Calculated properties

Crystal; Space group; Method; Remark; net magnetic moment μ [μ_B/atom]
VTaO₃F₄; Pm; r²SCAN; -; 0.00
RuLa₃; Pnma; r²SCAN; -; 0.00
Sr3CrF8; Pmmm; r2SCAN+U; -; 0.00
CuPd₄Ni₃; P4mm; r²SCAN; the magnetic order is undecided; 0.41
Co2HfSi; Fm-3m; r²SCAN; -; 0.50
ZrMgSe₃; C2/m; r2SCAN+rVV10; -; 0.00
Zn₆Cd₁₅Ag₂₃S₉; P4̄m2; r2SCAN+rVV10; -; 0.00
HfLi₂TeO₆; Pnn2; r2SCAN+rVV10; -; 0.00